{"formula": "TiIrSi2", "sg": "Pmn21", "case": "(100) surface, 7.9 Å film", "xc": "DFT (PBEsol)", "remark": "doubtful: it includes the strain energy of another functional's geometry", "surface formation energy [J/m²]": 1.58}
{"formula": "Mg2BeCd2Te5 (11-20) surface", "sg": "R3m", "case": "4.5 Å slab", "xc": "DFT (PBE)", "surface formation energy [J/m²]": 0.17}
{"formula": "PbSbO2Cl", "sg": "Cmcm", "case": "(100) surface, 5.7 Å film", "xc": "PET-OMat-S (machine-learned potential)", "surface formation energy [J/m²]": 0.40}
{"formula": "ordered PdGe0.5Si0.5 (1 0 0) surface", "sg": "Pmn21", "case": "3.5 Å slab", "xc": "PET-OMAD-S (machine-learned potential)", "surface formation energy [J/m²]": 1.29}
{"formula": "NbVO5", "sg": "Cm", "case": "(010) surface, 7.4 Å film", "xc": "PET-OMat-S (machine-learned potential)", "surface formation energy [J/m²]": 0.41}
{"formula": "ordered Hf0.5Ti0.5O2 (1 0 0) surface", "sg": "P-421m", "case": "7.0 Å slab", "xc": "DFT-LDA", "surface formation energy [J/m²]": 1.38}
{"formula": "ordered Ba0.5Ca0.5F2 (11-20) surface", "sg": "R-3m", "case": "4.1 Å slab", "xc": "revPBE", "surface formation energy [J/m²]": 0.31}
{"formula": "titanium orthosilicate (1 0 0) surface", "sg": "Cmmm", "case": "9.4 Å slab", "xc": "DFT (PBEsol)", "surface formation energy [J/m²]": 1.05}
{"formula": "AuCuAl4 (1 0 0) surface", "sg": "I422", "case": "9.2 Å slab", "xc": "DFT (PBEsol)", "surface formation energy [J/m²]": 1.27}
{"formula": "KNa2AsO4 (1 0 0) surface", "sg": "I-42m", "case": "5.7 Å slab", "xc": "r2SCAN meta-GGA", "surface formation energy [J/m²]": 0.54}
{"formula": "KHgAs (11-20) surface", "sg": "P63/mmc", "case": "6.8 Å slab", "xc": "PBE+D3", "remark": "doubtful: it includes the strain energy of another functional's geometry", "surface formation energy [J/m²]": 0.50}
{"formula": "Al4PBi2Sb (11-20) surface", "sg": "P3m1", "case": "8.7 Å slab", "xc": "r2SCAN meta-GGA", "remark": "doubtful: it includes the strain energy of another functional's geometry", "surface formation energy [J/m²]": 0.40}